amorphous hydrogenated carbon (a-C:H) containing 36 at.% hydrogen (C96H54 model), reaction C=C + HBr → C(Br)-CH of one molecule with one C=C bond, at one 1.37 Å bond picked for a low product, with the attacked C bonded to 1 H and 2 C, and the double bond's other C to 3 C at angles of 108° and 127° to the bond
functional: r²SCAN+rVV10
remark: the glass is a bond-switching model; the molecule is no longer intact at the start
calculated zone-centre energy gap of the cell before the neighbouring molecule reacts: 0.91 eV

TaN/Al0.86Sc0.14N/TaN stack in short circuit ((0001)-oriented wurtzite film, N-terminated (111) electrodes), 8-cation-layer film, minority cations ordered in zigzag chains, NaCl-type TaN electrodes strained to the film's lattice, monodomain, sharp interfaces
functional: r²SCAN+rVV10
remark: the same calculation in HSE06 missed its lab check; an electrode reconstructed
n-type Schottky barrier with polarisation pointing away from the interface: 2.35 eV
φBn at the interface where P points from the film into the electrode: 2.30 eV
hole SBH at the interface on the tail side of the polarization vector: 1.52 eV
hole barrier Φh at the interface with positive bound polarization charge: 1.57 eV

gaseous OF2, name: oxygen difluoride
functional: binary-encounter-Bethe (BEB) theory on G0W0 levels//ωB97X-D3(BJ)
remark: not checked against measurements
k_ion (Maxwellian electrons, kBT = 2 eV): 1e-17 m³/s
k_ion (Maxwellian electrons, kBT = 3 eV): 1.6e-16 m³/s
k_ion (Maxwellian electrons, kBT = 5 eV): 1.9e-15 m³/s
k_ion (Maxwellian electrons, kBT = 10 eV): 1.5e-14 m³/s

IGZO in P2/m, complex formed by nitrogen on the oxygen site and tungsten on the indium site, Ga and Zn ordered in rows, charge +1, spin 1/2, on the In site with 6 O at a mean 2.19 Å and the O site with 1 Ga and 3 In at a mean 2.15 Å, about Cs symmetry, nucleus: O with 1 Zn at 2.02 Å, 1 W at 2.05 Å and 2 In at 2.19 to 2.24 Å, 2.05 Å from the atom with the most spin, mean of 2 alike
functional: hybrid DFT (HSE06)
remark: sensitive to the k-mesh
net p-electron spin within the atom's projector augmented-wave sphere: 0.008 electrons

gaseous ClF3, name: chlorine trifluoride
functional: binary-encounter-Bethe (BEB) theory on G0W0 levels//ωB97X-D3(BJ)
remark: not checked against measurements
total electron-impact ionization cross section Q_ion(200 eV): 6.03 Å²
total electron-impact ionization cross section Q_ion(500 eV): 3.95 Å²
total electron-impact ionization cross section Q_ion(1000 eV): 2.50 Å²

lone hafnium atom on a free-standing one-layer 1H-WSe2 membrane with a top-side Se vacancy dimer
functional: r²SCAN+rVV10
remark: not checked against measurements; leaving the opening costs more
activation energy for passing through the sheet from above, starting from the landing site: 4.46 eV
penetration barrier from below, relative to the landing site: 0.86 eV

the reaction cyclo[C(CH3)CH2CH2CHCH]* → MeCpH* + H* on Si-terminated HfSi(210) (axes b < c < a), MeCpH: 1-methylcyclopentadiene
functional: harmonic transition-state theory on RPBE//rev-vdW-DF2
log10 of the forward rate constant in s⁻¹ at 200 °C: 7.1
log10 of the forward rate constant in s⁻¹ at 300 °C: 8.2
log10 of the forward rate constant in s⁻¹ at 400 °C: 9.0
log10(k_rev/s⁻¹) at 300 °C, per site at unit coverages: 9.7

monoclinic-phase HfO2(010) between two Pt(111) electrodes, Pt atom (bonded to 1 F at 2.24 Å and 9 Pt at 2.65 to 3.02 Å; bonded to the added F; 0.3 Å into the electrode from the electrode's outer plane) at interstitial F (1.9 Å into the monoclinic HfO2(010) from the electrode's outer plane) in a stack
functional: PBEsol ΔSCF on r²SCAN geometries
remark: atoms' shifts narrowly missed their lab check; one small model of the interface
Pt 4f core-level shift (CLS) referenced to the same atom in the defect-free cell: 0.10 eV
Pt 4f ΔBE, initial-state part (with defect minus without, same atom): 0.38 eV
Pt 4f ΔBE, final-state part (with defect minus without, same atom): -0.28 eV

the reaction Ti(CH3)Cp2* → Ti(CH3)(Cp)* + (Cp)* on Si-terminated C49-TiSi2(021) (axes a < c < b)
functional: r²SCAN+rVV10//rev-vdW-DF2
remark: the same calculation in rev-vdW-DF2 missed its lab check; DFT didn't follow the whole path
barrier height from the adsorbed reactant to the transition state: 1.23 eV

(CH3)2NNH2 adsorbed on the (111) surface of rhodium precovered with 1.3 hfac per nm², 1.57 nm² cell, hfac: hexafluoroacetylacetonate
functional: optB88-vdW//rev-vdW-DF2
remark: the same calculation in rev-vdW-DF2 missed its lab check on clean surfaces
binding energy to the surface (negative if bound): -2.30 eV

a single Hf adatom on bare TaC(100)
functional: transition-state theory on rev-vdW-DF2 with r²SCAN+rVV10's prefactor
remark: the same calculation in r2SCAN+rVV10 missed its lab check on barriers
jump rate per path along the easiest diffusion direction at 25 °C: 9e+09 s⁻¹
jump rate per path along the easiest diffusion direction at 100 °C: 2.3e+10 s⁻¹

hafnon (hafnium silicate), complex formed by fluorine on the oxygen site and phosphorus on the silicon site, minimum-energy configuration at every charge state
functional: DFT (r2SCAN)
remark: not checked against measurements
relaxation volume in charge state 0: 2.1 Å3
dE_f/dε for biaxial strain in the (001) plane, tension positive, q = 0: 12 meV/%
dE_f/dε for uniaxial stress ∥ [100] (ε > 0 in tension, q = 0, min. over orientations): -7 meV/%
strain derivative of the defect formation energy for uniaxial stress along [100] (tensile strain positive), charge state 0, maximum over defect orientations: 19 meV/%